[HSE06] TiGeO4 [I41/amd, tetragonal]: ΔHf = -2.33 eV per atom